We ran r2SCAN on wurtzite-stannite Cu2CdGeS4 (No. 31) and found that its computed direct band gap is 0.79 eV. Experiment gives Cu2CdGeS4 (Pmn21) a band gap of 2.05 eV (orthorhombic).